Computed values

We ran r2SCAN on the (001) surface of TiV3 [P4/nmm] (12.5 Å film) and found that its surface formation energy is 1.45 J m-2. When the (100) surface of SrIn2I4 [C2/m] (12.2 Å film) is calculated with PBEsol+D3(BJ) (remark: doubtful: it includes the strain energy of another functional's geometry), the surface formation energy is 0.14 J m-2. We ran PET-OMat-S (machine-learned potential) on Ge2 Hf3 Si1 Ti3(10-10) [P-62m] (slab thickness = 18.1 Å) and found that its surface formation energy is 2.01 J m-2. When Ag2 Br4 Hg1(101) [I-42m] (slab thickness = 10.7 Å) is calculated with LDA (remark: doubtful: it includes the strain energy of another functional's geometry), the surface formation energy is 0.15 J m-2. We ran rev-vdW-DF2 on the (110) surface of Ag3In2Sn2 [C2/m] (9.0 Å film) (remark: doubtful: it includes the strain energy of another functional's geometry) and found that its surface formation energy is 0.51 J m-2. We ran r2SCAN on the (001) surface of Cu2In [Cmcm] (8.5 Å film) and found that its surface formation energy is 1.03 J m-2. When Al4 Co1 Ir2(0001) [R-3m] (slab thickness = 19.9 Å) is calculated with optB86b-vdW (remark: doubtful: it includes the strain energy of another functional's geometry), the surface formation energy is 1.73 J m-2. We ran HSE06 on the (110) surface of Y5Bi4S [I4/m] (6.8 Å film) (remark: doubtful: it includes the strain energy of another functional's geometry) and found that its surface formation energy is 0.82 J m-2. When Hf1 Po1(001) [Fm-3m] (slab thickness = 5.9 Å) is calculated with HSE06 (remark: doubtful: it includes the strain energy of another functional's geometry), the surface formation energy is -0.60 J m-2. We ran r2SCAN+SOC on Al1 Au1 Ni1 Zr1(10-10) [P-3m1] (slab thickness = 11.0 Å) (remark: doubtful: it includes the strain energy of another functional's geometry) and found that its surface formation energy is 2.20 J m-2. We ran LDA on NiAs-type NiS(10-10) (slab thickness = 11.8 Å) and found that its surface formation energy is 0.93 J m-2. We ran HSE06 on La1 Rh1 Si2(100) [P21/m] (slab thickness = 8.8 Å) (remark: doubtful: it includes the strain energy of another functional's geometry) and found that its surface formation energy is 1.33 J m-2.